First-principles data

| compound | system | theory | remark | result |
|---|---|---|---|---|
| isolated neutral Ni–Pd atom pair | lowest-lying state found, measured from the free-atom dissociation limit | scalar-relativistic LDA | not checked against measurements | interaction energy at a separation of 0.7 Å 567.2 eV; interaction energy at a separation of 0.8 Å 328.7 eV; interaction energy at a separation of 0.9 Å 198.6 eV; interaction energy at a separation of 1 Å 121.9 eV; interaction energy at a separation of 1.1 Å 74.68 eV; interaction energy at a separation of 1.2 Å 45.18 eV |
| atomic B adsorbed on Co(0001) | - | optB88-vdW//rev-vdW-DF2 | the same calculation in rev-vdW-DF2 missed its lab check | formation energy referenced to gas-phase BH3 and H2 -0.33 eV |